With PBE, we obtain for Ta₂W₃N₅ (P6̄m2) (+2.4% (0001) biaxial strain) a density of states within about 0.2 eV of the Fermi level of 0.399 states/eV per atom, an energy relative to the unstrained cell of 24.26 meV/atom and a mean in-plane stress, positive in tension of 14.73 GPa. Calculations on ordered Ga₀.₂₅Al₀.₇₅N (P4̄3m) with r2SCAN yield a volume of 10.7 Å³/atom. Calculations on Sr₂HfRuO₆ (P4/mmm) with PBE yield a net moment of 0.20 μB/atom. Calculations on sinoite (disilicon dinitride oxide) (-3% (001) biaxial strain) with LDA yield an energy relative to the unstrained cell of 19.42 meV/atom and a mean in-plane stress, positive in tension of -8.411 GPa.